Calculated properties

We ran PBEsol on the band of the Si-H stretch of SiH bonded to Si (one mode per cell) at the reacting site after the step Si2H5* → SiH* + SiH4(g) (at two bonded surface atoms (Si-Si2H5 and Si-H)) on H-terminated Si(110) (apart from the reaction site) (1.3 nm² cell) (remark: the product may have lower forms) and found that its ν̃_harm is 2011 cm^-1.
When vacancy-assisted Ni migration in tetragonal MoSi2 (space group I4/mmm, No. 139) (on Mo's site, paired with a vacancy of Mo, rich limits set by the pure elements or spontaneous vacancies, ignoring other compounds) is calculated with PBEsol on r2SCAN geometries (remark: the same calculation in r2SCAN missed its lab check; may not be converged with the cell's size; an upper bound; diffusion in real samples may be far faster), the activation energy of diffusion with equilibrium vacancies, Mo-rich is 9.68 eV and the activation energy of diffusion with equilibrium vacancies, Si-rich is 7.87 eV.
When gaseous RuH2Cl (name: chlorodihydridoruthenium) is calculated with ωB97M-V//ωB97X-D3(BJ) (remark: a species has a lower, rearranged form; a ground state's spin is unsure), the cation energy change on optimisation from the neutral molecule's geometry (cation isomerises) is -0.57 eV.
We ran rev-vdW-DF2 on W((CH3)3CN)2(CH3NCH2)(N(CH3)2) adsorbed on W(110) (remark: this method missed its lab check) and found that its ΔE_form (ref. W(s), CH4(g), NH3(g), H2(g)) is 5.18 eV.
We ran r2SCAN+rVV10 on the reaction Sr* + 2 F* + Zn(C2H5)2(g) → Sr vacancy + SrF(C2H5)(g) + ZnF(C2H5)(g) at a top Sr atom (originally bonded to 7 F) on (111) surface of SrF2 (1.29 nm² cell) (remark: this method missed its lab check on which materials etch) and found that its overall energy of reaction per atom etched is 8.38 eV.
When the boron–barium neutral-atom pair in isolation (lowest electronic state found, relative to the separate atoms) is calculated with scalar-relativistic PBE0 (remark: not checked against measurements), the interaction energy at a separation of 1 Å is 62.92 eV, the interaction energy at a separation of 1.1 Å is 41.34 eV, the interaction energy at a separation of 1.2 Å is 26.83 eV, the interaction energy at a separation of 1.3 Å is 17.35 eV, the interaction energy at a separation of 1.4 Å is 11.21 eV and the interaction energy at a separation of 1.5 Å is 7.131 eV.
When SiH3(NiPr2) adsorbate on a bare germanium (100) substrate, p(2×2) buckled-dimer surface (coverage 0.78 per nm², intact) is calculated with ωB97M-V//r2SCAN+rVV10 (remark: the same calculation in r2SCAN+rVV10 missed its lab check), the adsorbate binding energy E_b (more negative = stronger binding) is -1.03 eV.
When a single interstitial Ru atom in a-La2O3 (charge +2, mean over cells) is calculated with PBEsol on r2SCAN geometries (remark: not checked against measurements; a learned potential made the glass; a lower path may be missing; a saddle is unconfirmed; may be too low, as a lower state was found; an electronic state is unsure), the E_m (10 Å, from lowest-energy site) is 5.02 eV.
We ran LAK on r2SCAN geometries on an H atom (of a hydroxyl; nearest O at 0.970 and 2.24 Å; its O has In at 2.26 Å (which has 6 O), In at 2.30 Å (6 O), In at 2.46 Å (6 O)) at interstitial H (charge -1; as a hydroxyl; nearest metals In at 2.5 Å, In at 2.7 Å, Zn at 2.7 Å, In at 2.7 Å and In at 2.9 Å) in low-density a-InGaZnO4 model with ρ = 5.53 g·cm⁻³ (remark: such values missed their lab check, which had only other elements; a learned potential made the glass; metals trap two of the electrons, and in HSE06 such forms are almost never as stable as charge +1; includes a lasting rearrangement of the glass) and found that its C_Q(²H) is 0.288 MHz and its EFG asymmetry parameter η is 0.07.
When tetragonal Re4Si2Y (space group P42/mnm, No. 136) (r2SCAN structure) is calculated with PBEsol, the G/A (ballistic) across (001) is 0.615 ×10¹⁵ S/m², the G/A (ballistic) across (100) is 0.398 ×10¹⁵ S/m², the G/A (ballistic) across (110) is 0.381 ×10¹⁵ S/m², the G/A (ballistic) across (101) is 0.592 ×10¹⁵ S/m² and the G/A (ballistic) across (111) is 0.566 ×10¹⁵ S/m².
We ran r2SCAN+rVV10 on a C atom (in C4H12NSi; bonded to 3 H and Si; one of 2 alike) of the adsorbed product of the step O-H* + SiMe2(NMe2)2 → O-SiMe2(NMe2)* + HNMe2 on HfO2(-111) (monoclinic, hydroxylated, 2.3 terminal OH nm⁻² + 2.3 bridging OH nm⁻²) (coverage 0.76 per nm²) (remark: the product may have lower forms) and found that its internuclear distance of the carbon-hydrogen bond is 1.09 Å, its internuclear distance of the carbon-silicon bond is 1.87 Å and its z − z(top heavy atom of the adsorbate-free surface) is 2.8 Å.
We ran r2SCAN+rVV10 with HSE06 band edges on Gd on Sn's site in alpha-SnO (space group P4/nmm) (in the growth that favours it most, with chemical potentials relative to the elements of -5.67 eV for Gd and 0 eV for Sn) (remark: an unsure finite-size correction; the guest's 4f shell is frozen; not checked against measurements) and found that its energy of formation for net charge +1 with the electron chemical potential at the VBM is 1.75 eV and its energy of defect formation with the Fermi level at the gap centre is 1.89 eV.
When a Pca2_1 Hf0.5Zr0.5O2 (001) slab in vacuum (12 cation layers) (polar axis c, Hf and Zr in alternate planes, 1×2 cell, with 1 × (O²⁻ added on the positive face and O²⁻ taken off on the negative face) per 53 Å² cell) is calculated with r2SCAN+rVV10 (remark: not checked against measurements), the avg. cation Bader charge, cation layer no. 7 from positive polar face is 2.67 e, the avg. cation Bader charge, cation layer no. 8 from positive polar face is 2.67 e, the avg. cation Bader charge, cation layer no. 9 from positive polar face is 2.67 e, the avg. cation Bader charge, cation layer no. 10 from positive polar face is 2.67 e, the avg. cation Bader charge, cation layer no. 11 from positive polar face is 2.65 e and the avg. cation Bader charge, cation layer no. 12 from positive polar face is 2.57 e.
We ran r2SCAN with half a core hole on an O atom (neighbours In at 2.12 Å (which has 6 O), In at 2.15 Å (5 O), In at 2.27 Å (6 O), In at 2.29 Å (6 O)) in amorphous In-Ga-Zn oxide (In:Ga:Zn = 5:1:3) (defect-free, quenched sample 4, 1 eV broadening, energy scale calibrated to ZnO's measured peak) (remark: not checked against measurements; a learned potential made the glass) and found that its O K-edge XAS peak cross-section (1st of 2 peaks) is 1.29 Mb and its O K-edge XAS peak cross-section (peak 2 of 2) is 0.99 Mb.
We ran HSE06 on r2SCAN geometries on an H atom (neighbours In at 1.80 Å (which has 4 O), In at 2.36 Å (5 O); nearest O at 2.52 and 2.80 Å) at an O vacancy holding one H (charge +1; as H on metal; the missing O was bonded to 2 In, 1 Ga and 1 Zn; nearest metals In at 2.1 Å, Ga at 2.1 Å, In at 2.2 Å, Zn at 2.4 Å and Zn at 3.4 Å) in amorphous mixed oxide of indium, gallium and zinc in the atomic proportions 4:1:1 (remark: such values missed their lab check, which had only other elements; a learned potential made the glass) and found that its C_Q(²H) is 0.050 MHz and its EFG asymmetry parameter η is 0.12.
We ran HSE06 on monoclinic (P21/c) ZrO2 with Bi on 18.8% of the cation sites and compensating vacancies on 4.69% of the O sites (stress-free, one quasi-random Zr26Bi6O61 cell) (remark: not checked against measurements) and found that its mean high-frequency relative permittivity is 4.74.